Calculated properties

compound; symmetry; case; functional; remark; result
cluster of 5 Re atoms on Cu(111); -; before reaction with the surface; r2SCAN+rVV10; this method missed its lab check; energy of the heaped or upright form relative to the flat-lying form -0.58 eV
amorphous InGaZnO4; -; "Zn atom (with a share of the trapped electrons; neighbours O at 1.92, 1.99 and 2.04 Å; nearest metal Zn at 2.47 Å; 1.81 Å from the defect) at an O vacancy with one H 2.7 Å away (charge -1; as H on metal; the missing O was bonded to 1 In and 2 Zn; the metals nearest to the vacant site are Zn at 1.2 Å, Zn at 1.8 Å, In at 2.3 Å, Ga at 2.9 Å and Ga at 2.9 Å)"; r2SCAN; "not checked against measurements; a learned potential made the glass; metals trap two of the electrons, and in HSE06 such forms are almost never as stable as charge +1; without the cell's charged background, about 0.2 eV higher per unit of positive charge; with the core hole its sign may differ"; "initial-state contribution to the Zn 1s binding energy shift from the average over Zn atoms in the defect-free film 0.33 eV; initial-state contribution to the Zn 1s binding energy shift, referenced to the same atom with no defect present 0.74 eV"
amorphous phase of GeSe2; -; reaction Se-Se + HCl → Se-Cl + H-Se of one molecule with one Se-Se bond, at one 2.4 Å bond picked for a low transition state, with the attacked Se bonded to 1 Ge and 1 Se, and the leaving Se to 1 Ge and 1 Se at an angle of 94° to the bond; r2SCAN+rVV10; "this method missed its lab check on reaction energies; a learned potential made the glass"; reaction energy relative to the gas-phase molecule and the pristine glass (negative = exothermic) 0.73 eV
adsorbate-free zinc-blende ZnS(110) surface; -; etch step Br2(g) → Br (on 1 S) + Br (on 2 Zn) (Br2 breaking its Br-Br bond), 1.22 nm² slab cell; rev-vdW-DF2//r2SCAN+rVV10; "not checked against measurements; a lower path may exist"; "Ea from the adsorbed state 0.43 eV; transition-state energy relative to the separated reactants -0.37 eV; reverse barrier 0.04 eV"
baddeleyite (zirconia); -; defect pair of a substitutional Al impurity at the Zr site and a substitutional Cl impurity at the O site, charge -1, spin 1/2, on the O site with 3 Zr at a mean 2.09 Å, about C1 symmetry, nucleus: Zr with 7 O at 2.03 to 2.33 Å, 3.96 Å from the atom with the most spin; PBEsol on HSE06 geometries; -; Voronoi spin population of the atom 0.033 electrons
amorphous Ga-Zn-O with Ga:Zn = 1:2; -; Zn atom (bonded to 4 O at 1.90 to 2.23 Å), pristine, quenched model 6; r2SCAN; "such values missed their lab check; a learned potential made the glass"; "nuclear quadrupole coupling constant C_Q of ⁶⁷Zn 37.7 MHz; electric-field-gradient (EFG) asymmetry η 0.39"
F-terminated monoclinic HfO2(001) (7.6 bridging F/nm²); -; "surface O atom (bonded to 2 Hf, and to C of the adsorbate; 0.1 Å below the adsorbate-free surface's top heavy atom) beside reacted hexafluorobutadiene (split into C4F5 (on Hf and O) and F (on Hf)), θ = 0.95 nm⁻²"; r2SCAN ΔSCF on r2SCAN+rVV10 geometries; "its lab check passed, but had no case like this; one of several forms of this termination; the surface is metastable, as it has a lower form; other products may be lower"; "O 1s core-level binding energy (CLBE, from the surface's pre-adsorption vacuum level, aligned to one measured peak) 538.26 eV; ΔBE(O 1s) vs. the substrate peak 1.82 eV; initial-state part of BE(O 1s) − BE(substrate O 1s) 1.10 eV; O 1s core-level shift from the substrate line (final-state part only) 0.72 eV"
TiF2 adsorbed on Al-terminated γ-TiAl(110) precovered with 17.5 Al per nm²; -; slab cell with a surface area of 1.37 nm²; r2SCAN+rVV10//rev-vdW-DF2; "the same calculation in rev-vdW-DF2 missed its lab check on clean surfaces; the energy of spin polarization is rev-vdW-DF2's; the slab's lower magnetic state isn't used"; adsorption energy relative to that on the clean surface (positive = destabilized) 0.45 eV
O-deficient site (V_O) with 2 H added, close to the a-La2O3/a-SiO2 interface; -; depth in a-La2O3 = 1.8 Å, relative to interface 1; HSE06; "one site in one model; includes a wider rearrangement of the stack; this method missed its lab check"; defect level (+2/0) above EV of a-La2O3 3.34 eV
2H-MoTe2 (P63/mmc) with a substitutional Sb_Te density of 2.6×10²⁰ cm⁻³ (1% of the Te sublattice); -; neutral dopants periodically arranged in the layered bulk, cell fixed to the undoped r2SCAN+rVV10 one, spin-orbit interaction omitted; LAK on r2SCAN+rVV10 geometries; the same calculation in HSE06 missed its lab check; computed energy gap change due to doping, between the band edges of host character -0.029 eV
4H-SiC; P63mc; Pd on Si's site, 4H polytype, charge -1, spin 3/2, on the hexagonal site of Si, about C3v symmetry, nucleus: C with 4 Si at 1.88 to 1.89 Å, 4.77 Å from the atom with the most spin, mean of 3 alike; DD-PBE0 on HSE06 geometries; -; "carbon-13 contact hyperfine coupling 5.35 MHz; anisotropic ¹³C HFC A_aniso (A∥ = A_iso + 2A_aniso) 0.97 MHz; Voronoi spin population of the atom 0.026 electrons"
Nb_3 cluster on β-Si3N4(10-10) with 4.5 NH2 and 4.5 NH groups per nm²; -; before reaction with the surface; rev-vdW-DF2; "the same calculation in r2SCAN+rVV10 missed its lab check; may include a change of the surface itself; rests on an intact structure that is metastable against reacting with the surface; the flat form isn't level"; energy of the heaped or upright form relative to the flat-lying form 0.45 eV